First-principles data

* Fr4Sn2S5 (space group Cm): HSE06 calculated least direct gap 3.12 eV
* NpVB4 (space group Pbam): r2SCAN magnetisation 0.56 T, size of the spin polarisation at Fermi level 77 %, lead of parallel spins over the best other order 14 meV per magnetic atom
* LaRhPtAl (space group Cmcm): r2SCAN net moment 0.00 μB/atom
* Na2LiAlF6 (space group Fm-3m): r²SCAN0 net moment 0.00 μB/atom
* Th3C2S2 (space group R-3m): HSE06 calculated band gap 0.46 eV
* Zr5Pt3Cu (space group P63/mcm): r2SCAN density 10.79 g/cm³, energy above competing phases 81 meV/atom, cohesive energy 6.26 eV/atom, states at Fermi level 0.93 per eV per atom
* GeI2 (space group Fd-3m): r2SCAN net moment 0.00 μB/atom
* Cs2Cr7O16 (space group P-42m): r2SCAN largest atomic moment 2.21 μB, magnetisation 0.00 T, lead of parallel spins over the best other order -28.2 meV per magnetic atom
* β-NiB4O7: r2SCAN energy of formation -2.32 eV/atom
* Pd2Ga (space group Pnma): r2SCAN net moment 0.00 μB/atom
* Ta3CP (space group P63mc): r2SCAN density 13.38 g/cm³, energy above competing phases 115 meV/atom, cohesive energy 7.69 eV/atom, states at Fermi level 0.11 per eV per atom
* Ca6Ag4Zn3 (space group Cmmm): r2SCAN energy of formation -0.24 eV/atom
* LiCuO (space group P4/mmm): r²SCAN+rVV10 density 4.74 g/cm³, energy above competing phases 114 meV/atom, cohesive energy 4.06 eV/atom
* CsMn4AsSe3 (space group Amm2): r²SCAN+rVV10 calculated least direct gap 1.35 eV
* Ti2CrH6 (space group Fm-3m): r2SCAN net moment 0.17 μB/atom
* TaI3Br (space group C2/m): DD-r²SCANH with spin-orbit coupling calculated band gap 1.34 eV